C1 Ga2 Ti6 (space group P4/mmm) by PET-MAD-S 1.6 (machine-learned potential) → GH 53.01 GPa, VRH Young's modulus 139.1 GPa, single-crystal elastic constant C11 222.0 GPa, single-crystal elastic constant C12 95.92 GPa, single-crystal elastic constant C13 89.59 GPa, single-crystal elastic constant C33 142.5 GPa
Nb5Mo3 (space group Pmm2) by PET-OMat-S (machine-learned potential) → atomic volume 17.3 Å3/atom
Pt3 S2 Se4 (space group P3m1) by rVV10 (remark: without LO-TO splitting) → maximum zone-center phonon frequency (no LO-TO splitting) 289 cm^-1
Ag3 Cu2 (space group C2/m) by optB88-vdW → density of states within about 0.4 eV of the Fermi energy 0.275 states/eV per atom
BaCu2As2 (space group P4/mmm) by hybrid DFT (HSE06) → density of states within about 0.2 eV of the Fermi energy 0.306 states/eV per atom
Al2 Ga3 In1 N6 (space group Pmm2) by DFT (r2SCAN) (remark: without LO-TO splitting) → maximum zone-center phonon frequency (no LO-TO splitting) 774 cm^-1
Al5 Pd1 (space group I4/mcm) by PET-MAD-S 1.6 (machine-learned potential) → formation energy from the elements -0.33 eV per atom
Se1 Te2 (space group R3m), pressurized to 1 GPa by r²SCAN+D3(BJ) (remark: without LO-TO splitting) → maximum zone-center phonon frequency (no LO-TO splitting) 207 cm^-1
ScGa2AlN4 (space group Amm2) by DFT (r2SCAN) → a 3.229 angstrom, lattice constant b 6.525 angstrom, unit-cell edge length c 9.072 angstrom, density ρ 4.646 g/cm^3, mean distance to the closest neighbouring atom 1.935 angstrom, shortest bond length from Sc to its first coordination sphere 2.027 angstrom
ordered Ga₀.₈Al₀.₂P (space group I4̄m2) by AM05 → computed energy gap 1.52 eV
Gd3CoSn (space group Pm-3m) by DFT (r2SCAN) → single-crystal elastic constant C44 31.44 GPa, largest local spin magnetic moment μ_spin 7.101 Bohr magnetons, ν (Hill average) 0.278, longitudinal wave velocity of the polycrystalline aggregate 3.468 km s⁻¹, polycrystalline transverse sound velocity 1.923 km s⁻¹, θD from elastic constants 212.6 K
4H-zinc sulphide by hybrid DFT (HSE06) → computed lowest direct bandgap 3.318 eV [experimental value: band gap = 3.85 eV (4H)]
Ti2PtIn (space group P4/mmm) by HISS → computed energy gap 0.00 eV
Rb2NaAsCl6 (space group Fm-3m) by DFT (PBEsol) → computed lowest direct bandgap 3.211 eV
mercury telluride (space group P4₂/mnm), (001) biaxial strain, ε = +1.5% by Stillinger-Weber (force field) → E(ε) − E(0) 2.416 meV atom⁻¹, mean in-plane stress σ∥ (positive = tensile) 0.709 GPa
gallium ferrite (space group P6₃/mmc) by CHGNet 0.3.0 (machine-learned potential) (remark: not the ground state) → atomic volume 10.8 Å3/atom
NaLi2BiBr6 (space group R-3), +2.25% biaxial strain in the (0001) plane, other dimensions held by hybrid DFT (HSE06) → computed lowest direct bandgap 4.263 eV
Ag6 As1 P1 S8 (space group Pm) by DFT (LDA) → average electron effective mass 0.14 m_e
Ag1 Ba2 P1 (space group R3̄m) by DFT (PBEsol) → formation energy from the elements -0.61 eV per atom
Br3 H2 I1 Sc2 (space group P3m1) by DFT (LDA) → formation energy from the elements -1.74 eV per atom
Ir5In (space group P-62m) by DFT (PBEsol) → bulk modulus K 265 GPa
Ba1 N2 Zr1 (space group P4/nmm), pressurized to 12 GPa by DFT (PBEsol) (remark: doubtful) → static dielectric constant 28.4
L12 TiIr3 (space group Pm-3m) by WC → density of states within about 0.2 eV of the Fermi energy 0.685 states/eV per atom, Fermi velocity averaged over the Fermi surface 4.813 10⁵ m/s
W2GeP (space group Cmm2) by DFT (r2SCAN) → a 4.513 angstrom, lattice constant b 4.519 angstrom, unit-cell edge length c 5.703 angstrom, density ρ 13.46 g/cm^3, mean distance to the closest neighbouring atom 2.531 angstrom, mean nearest-neighbour (NN) distance of germanium for a coordination number of 14 2.842 angstrom
Rh2O3(II)-type indium(III) oxide by evGW0@PBEsol → computed lowest direct bandgap 1.919 eV [experimental value: In2O3 (cubic, Ia-3): band gap = 2.8 eV]
Ba2 H3 I1 (space group P3̄m1) by DFT (PBEsol) → lowest optical phonon frequency at Γ (imaginary shown as negative) 68.40 cm^-1, average electronic part of the relative permittivity 4.868, long-wavelength index of refraction (isotropic average) 2.206, birefringence (ne − no) -0.072
Au1 Ni4 Sc1 (space group F4̄3m), +3.6% strain applied along the [111] axis by hybrid DFT (HSE06) → lowest optical phonon frequency at Γ (imaginary shown as negative) 105.3 cm^-1
Ca1 In2 Pt4 Y1 (space group P6̄m2) by r²SCAN+SOC → density of states within about 0.2 eV of the Fermi energy 0.381 states/eV per atom
Al1 B4 N5 (space group I4̄m2) by HSE06+BSE → lowest direct exciton binding energy 0.381 eV, 589 nm refractive index with excitonic contributions included 2.152
Mg2Ir3Sb (space group P-3m1) by DFT (PBEsol) → atomic volume 15.3 Å3/atom
niobium monosulfide (space group Pm3̄m) by SevenNet-0 (machine-learned potential) (remark: without LO-TO splitting) → maximum zone-center phonon frequency (no LO-TO splitting) 133 cm^-1
S5 Se5 Sn2 Ti3 (space group P3m1) by r²SCAN+D3(BJ) → formation energy from the elements -1.04 eV per atom